Computed values

With rev-vdW-DF2//r2SCAN+rVV10, we obtain for the reaction Zn(CH3)* + F* + CH4(g) → Zn(CH3)2* + HF(g) at a top Zn atom (originally bonded to 5 F) on ZnF₂(110) (surface area of 1.65 nm² per cell) (remark: not checked against measurements; a state may be metastable) a reaction energy of the ligand uptake step of 2.66 eV.
Calculations on the reaction Hf(acac)2* + F* + Hacac(g) → Hf(acac)3* + HF(g) at a top Hf atom (originally bonded to 6 F) on a-HfF₄ (surface area of 1.39 nm² per cell) with ωB97M-V//r2SCAN+rVV10 (remark: not checked against measurements; a state may be metastable; crowded by its periodic images; includes a rearrangement of the surface; one site of one small amorphous model) yield a reaction energy of the ligand uptake step of 0.24 eV.
With rev-vdW-DF2//r2SCAN+rVV10, we obtain for the reaction Zr* + F* + H2(g) → ZrH* + HF(g) at a top Zr atom (originally bonded to already come out onto the surface, 6.4 Å from its site, and has 6 F) on m-ZrO₂(1̄11) fluorinated to 18.0 F per nm² (1.33 nm² supercell with the surface rebuilt) (remark: not checked against measurements; includes a rearrangement of the surface; the surface has many rebuilt forms, and lower ones may exist; the surface is metastable, as it has a lower form) a reaction energy of the ligand uptake step of 2.30 eV.
Calculations on the reaction Ga* + F* + Sn(acac)2(g) → Ga(acac)* + SnF(acac)(g) at a top Ga atom (originally bonded to 5 F) on a-GaF₃ (surface area of 1.39 nm² per cell) with rev-vdW-DF2//r2SCAN+rVV10 (remark: not checked against measurements; one site of one small amorphous model) yield a reaction energy of the ligand uptake step of -1.11 eV.
Calculations on the reaction NiBr* + Cl* + HBr(g) → NiBr2* + HCl(g) at a top Ni atom (originally bonded to 5 Cl) on NiCl₂(101̄4) (surface area of 1.44 nm² per cell) with r2SCAN+rVV10 (remark: not checked against measurements) yield a reaction energy of the ligand uptake step of -0.13 eV.
Calculations on the reaction Hf(CH3)* + F* + CH4(g) → Hf(CH3)2* + HF(g) at the added Hf atom (originally bonded to 6 F) on HfF₄(100) plus one HfF₄ unit (surface area of 1.52 nm² per cell) with rev-vdW-DF2//r2SCAN+rVV10 (remark: not checked against measurements) yield a reaction energy of the ligand uptake step of 2.53 eV.
Calculations on the reaction Ga(HCOO)2* + F* + HCOOH(g) → Ga(HCOO)3* + HF(g) at a top Ga atom (originally bonded to 3 F and 2 O) on F-terminated β-Ga₂O₃(010) (11.6 F/nm²) (surface area of 1.37 nm² per cell) with r2SCAN+rVV10 (remark: not checked against measurements; a state may be metastable; the surface is metastable, as it has a lower form) yield a reaction energy of the ligand uptake step of 0.09 eV.
With rev-vdW-DF2//r2SCAN+rVV10, we obtain for the reaction In* + F* + SiH4(g) → InH* + SiH3F(g) at a top In atom (originally bonded to 6 F) on InF₃(011̄2) (surface area of 1.17 nm² per cell) (remark: not checked against measurements; a state may be metastable) a reaction energy of the ligand uptake step of 0.02 eV.
Calculations on the reaction Al(HCOO)2* + F* + HCOOH(g) → Al(HCOO)3* + HF(g) at a top Al atom (originally bonded to 5 F) on a-AlF₃ (surface area of 1.39 nm² per cell) with rev-vdW-DF2//r2SCAN+rVV10 (remark: not checked against measurements; a state may be metastable; one site of one small amorphous model) yield a reaction energy of the ligand uptake step of -0.06 eV.
Calculations on the reaction Zn(OCH3)* + F* + Si(CH3)3(OCH3)(g) → Zn(OCH3)2* + SiF(CH3)3(g) at a top Zn atom (originally bonded to 4 F and 1 O) on fluorinated hexagonal wurtzite (P6_3mc) ZnO(101̄0) with 11.9 F/nm² (surface area of 1.34 nm² per cell) with rev-vdW-DF2//r2SCAN+rVV10 (remark: not checked against measurements; the surface is metastable, as it has a lower form) yield a reaction energy of the ligand uptake step of -0.41 eV.
With rev-vdW-DF2//r2SCAN+rVV10, we obtain for the reaction AlCl2* + F* + HCl(g) → AlCl3* + HF(g) at a top Al atom (originally bonded to 2 O and 2 F) on amorphous Al2O3 with 7.2 F per nm² (1.11 nm² cell) (remark: not checked against measurements; a state may be metastable; one patch of a glass that a learned potential made; the surface is metastable, as it has a lower form) a reaction energy of the ligand uptake step of 1.15 eV.
With rev-vdW-DF2//r2SCAN+rVV10, we obtain for the reaction Mg(py)* + pyridine(g) → Mg(py)2* (py = pyridine) at a top Mg atom (originally bonded to 5 Cl) on MgCl₂(101̄4) (surface area of 1.56 nm² per cell) (remark: not checked against measurements; a state may be metastable) a reaction energy of the ligand uptake step of -0.23 eV.